Calculated properties

BaSe3 (001) (Cmcm) (8.8 Å thin film) was studied in vdW-DF3-opt1 (remark: doubtful: it includes the strain energy of another functional's geometry), where its surface energy equals 0.34 J/m².
CaPtO3 (P6322) was studied in DFT (PBEsol), where its low-frequency dielectric constant equals 10.1.
Within BEEF-vdW, ordered Si2Se0.75S0.25 (Cm) is found to have a calculated band-gap energy of 0.23 eV.
RuCo3Cu (R3m) was studied in PET-OMat-S (machine-learned potential), where its elastic stiffness constant C44 equals 77.16 GPa, its VRH Poisson's ratio equals 0.290, its v_L (polycrystal) equals 5.700 km/s, its v_t (polycrystal) equals 3.099 km/s and its elastic-constant Debye temperature T_D equals 451.6 K.
LaLuO3 (C2/m) was studied in r2SCAN meta-GGA (remark: doubtful), where its harmonic mean of the directional hole effective masses equals 2.270 m_e.
Within rMS-RPBEl, the Sb(Si) defect in ordered SiS0.5Se1.5 (Cm) (x_Sb = 25%) is found to have a calculated largest E_g near the Fermi energy of 1.267 eV and a calculated electronic gap between occupied and empty levels of 0.257 eV.
Within HSE12s, a (001) film of NbV2Ga2 (about 10 Å thick ({110} on the underlying tetragonal axes)) is found to have a density of states within about 0.2 eV of the Fermi energy of 0.405 states/eV per atom, a DOS spin polarization near E_F of -2.71 % and a largest local spin magnetic moment μ_spin of 2.345 μB.
RhPt2Zn (R-3m) was studied in vdW-DF-cx, where its net magnetization equals 0.14 μB per atom.